(100)-oriented SrPdRuGe2 surface in #119, d_slab = 8.4 Å
functional: rMS-RPBEl
density of electronic states g(E) within roughly 0.2 eV on either side of the Fermi level: 0.443 states/eV per atom

(110)-oriented RuIr4 surface in #87, d_slab = 12.8 Å
functional: HSE06
density of electronic states g(E) within roughly 0.2 eV on either side of the Fermi level: 0.773 states/eV per atom

(10-10)-oriented Rh2Pd7 surface in #162, d_slab = 8.2 Å
functional: PBEsol
density of electronic states g(E) within roughly 0.2 eV on either side of the Fermi level: 2.063 states/eV per atom

(110)-oriented Ti6C3N2 surface in #12, d_slab = 8.7 Å
functional: r2SCAN
density of electronic states g(E) within roughly 0.2 eV on either side of the Fermi level: 0.508 states/eV per atom

ZrNbMn2 in Fm-3m, (110) surface, 4.4 Å film
functional: PBEsol
density of electronic states g(E) within roughly 0.2 eV on either side of the Fermi level: 1.205 states/eV per atom
spin polarization around the Fermi energy: -21.58 %
largest local spin magnetic moment μ_spin: 1.929 μ_B

Ca2MgPd2 in Immm, (100) surface, 6.5 Å film
functional: vdW-DF-cx
density of electronic states g(E) within roughly 0.2 eV on either side of the Fermi level: 0.475 states/eV per atom

(001)-oriented AuSn2 surface in #15, d_slab = 6.4 Å
functional: r2SCAN
remark: doubtful
density of electronic states g(E) within roughly 0.2 eV on either side of the Fermi level: 0.545 states/eV per atom

(100)-oriented BaZn3Ga surface in #107, d_slab = 9.0 Å
functional: HSE12s
remark: doubtful
density of electronic states g(E) within roughly 0.2 eV on either side of the Fermi level: 0.526 states/eV per atom

Ir2Ni3 in R-3m, (10-11) surface, 4.5 Å film
functional: LDA
density of electronic states g(E) within roughly 0.2 eV on either side of the Fermi level: 2.116 states/eV per atom
spin polarization around the Fermi energy: -33.04 %
largest local spin magnetic moment μ_spin: 0.674 μ_B

(10-10)-oriented ScRu3Sn2 surface in #164, d_slab = 3.9 Å
functional: PBEsol
density of electronic states g(E) within roughly 0.2 eV on either side of the Fermi level: 1.084 states/eV per atom

(100)-oriented MgIrP surface in #62, d_slab = 12.7 Å
functional: LDA
remark: doubtful
density of electronic states g(E) within roughly 0.2 eV on either side of the Fermi level: 0.408 states/eV per atom

(110)-oriented MnP-type zirconium monotelluride surface, d_slab = 10.0 Å
functional: WC
density of electronic states g(E) within roughly 0.2 eV on either side of the Fermi level: 0.841 states/eV per atom

(100)-oriented CrIr surface in #51, d_slab = 12.5 Å
functional: vdW-DF-cx
density of electronic states g(E) within roughly 0.2 eV on either side of the Fermi level: 0.878 states/eV per atom

Mg3ZnAl3 in P63/m, (0001) surface, 11.7 Å film
functional: r2SCAN
density of electronic states g(E) within roughly 0.2 eV on either side of the Fermi level: 0.352 states/eV per atom

TaFe2Pt in I-4m2, (100) surface, 5.6 Å film
functional: PBEsol
density of electronic states g(E) within roughly 0.2 eV on either side of the Fermi level: 1.180 states/eV per atom
spin polarization around the Fermi energy: -43.41 %
largest local spin magnetic moment μ_spin: 2.757 μ_B

Mg4CuGa in C2/c, (001) surface, 4.8 Å film
functional: HSE06
density of electronic states g(E) within roughly 0.2 eV on either side of the Fermi level: 0.353 states/eV per atom

(001)-oriented InSnSe3 surface in #2, d_slab = 21.6 Å
functional: r2SCAN
density of electronic states g(E) within roughly 0.2 eV on either side of the Fermi level: 0.215 states/eV per atom

Li2NbF6 in #162
functional: r²SCAN+SOC
density of electronic states g(E) within roughly 0.2 eV on either side of the Fermi level: 1.330 states/eV per atom

Co3PtCu3 in #160
functional: vdW-DF2
density of electronic states g(E) within roughly 0.2 eV on either side of the Fermi level: 1.013 states/eV per atom
spin polarization around the Fermi energy: -66.34 %
largest local spin magnetic moment μ_spin: 1.624 μ_B

MgZrSb in I4/mmm, (001) surface, 14.7 Å film
functional: PBEsol
density of electronic states g(E) within roughly 0.2 eV on either side of the Fermi level: 0.489 states/eV per atom

(010)-oriented NbWMo4 surface in #35, d_slab = 4.5 Å
functional: HSE06
density of electronic states g(E) within roughly 0.2 eV on either side of the Fermi level: 0.701 states/eV per atom

MgLaZnIn2 in I-4m2, (100) surface, 6.7 Å film
functional: HSE06
density of electronic states g(E) within roughly 0.2 eV on either side of the Fermi level: 0.502 states/eV per atom

Pt6Ni2Al, thin (001)-oriented layer, approximately 8 Å thick, indexed in the ordered unit cell, with Ir on the outermost Pt sites
functional: LDA
density of electronic states g(E) within roughly 0.2 eV on either side of the Fermi level: 1.565 states/eV per atom
largest local spin magnetic moment μ_spin: 0.000 μ_B

(110)-oriented SrY4Se5 surface in #12, d_slab = 7.7 Å
functional: rVV10
density of electronic states g(E) within roughly 0.2 eV on either side of the Fermi level: 0.650 states/eV per atom